Simulation summary

At the r2SCAN on HSE06 geometries level, a nearest-neighbor Mg_{Si}–Li_{i} pair in alpha-quartz silicon(IV) oxide [P3221] (charge 0, spin 1/2, about C1 symmetry, nucleus: Li with 4 O at 1.87 to 2.07 Å and 1 Mg at 2.60 Å, part of the defect, 4.0 Å from the atom with the most spin) shows an isotropic ⁷Li hyperfine coupling a of -0.38 MHz, an axial ⁷Li hyperfine coupling b (A∥ = a + 2b) of 0.38 MHz, a quadrupole coupling eQVzz/h of ⁷Li of -0.20 MHz and a net spin on the atom (in its Voronoi cell) of 0.000 electrons.